First-principles data

Within DFT-HSE06, a vacant oxygen site next to niobium on the zirconium site in monoclinic ZrO₂ (P2₁/c) (charge -1, spin 1, on the O site with 4 Zr at a mean 2.21 Å, about C1 symmetry, nucleus: Zr with 7 O at 2.05 to 2.29 Å, 3.43 Å from the atom with the most spin) (remark: hardly checked against measurements for such a metal; the isotropic part is numerically unsure by about 3 MHz; the isotropic part lacks core polarization) is found to have an isotropic ⁹¹Zr HFCC of -4.67 MHz.